Simulation summary

Zn<sub>2</sub>CdHgSe<sub>4</sub> (No. 111) was studied in PBE (remark: doubtful: the gap is so narrow that the bands may be inverted), where its conduction-band effective mass equals 0.03 m_0.
MgCN2 (C2/m) was studied in LDA (remark: doubtful), where its conduction-band effective mass equals 0.92 m_0.
Within MS2, SnGeSi<sub>4</sub>O<sub>12</sub> (No. 5) is found to have a conduction-band effective mass of 0.61 m_0.
Within LDA, Ga<sub>3</sub>PAsSb (No. 44) is found to have a conduction-band effective mass of 0.04 m_0.
Bi<sub>3</sub>SbSe<sub>3</sub>Te<sub>3</sub> (No. 6) was studied in PBE+D3(BJ), where its conduction-band effective mass equals 0.11 m_0.
Hf<sub>4</sub>SiGe<sub>3</sub>O<sub>16</sub> (No. 215) was studied in PBE, where its conduction-band effective mass equals 0.72 m_0.
Within PBE+D3, SnSi2S6 (C2) is found to have a conduction-band effective mass of 0.49 m_0.
Within GLLB-SC, ordered In<sub>0.25</sub>Al<sub>0.75</sub>P (No. 8) is found to have a conduction-band effective mass of 0.41 m_0.
Ba<sub>2</sub>SrSnHf<sub>4</sub>O<sub>12</sub> (No. 139) was studied in PBEsol, where its conduction-band effective mass equals 0.94 m_0.
Sc3Al2InN6 (Cm) was studied in PBEsol, where its conduction-band effective mass equals 0.42 m_0.
Ga<sub>3</sub>AsP<sub>2</sub>O<sub>12</sub> (No. 5) was studied in LDA, where its conduction-band effective mass equals 0.58 m_0.
LiMnAsO4 (I-4) was studied in PBE, where its conduction-band effective mass equals 0.45 m_0.
HfSnO4 (P21212) was studied in PBEsol, where its conduction-band effective mass equals 0.37 m_0.
An ultrathin sheet of beta-GaSe (No. 194) (3 layers thick) was studied in LDA, where its conduction-band effective mass equals 0.13 m_0.
In experiments on As2Se3 (phase not stated), the electron mass is 0.36 m_e. As<sub>2</sub>Se<sub>3</sub> (No. 14) was studied in LDA (remark: doubtful: the k-points may have missed a band edge, or a crossing of bands), where its conduction-band effective mass equals 0.42 m_0.
Cu2GaAlO4 (Pnnm) was studied in PBEsol, where its conduction-band effective mass equals 0.56 m_0.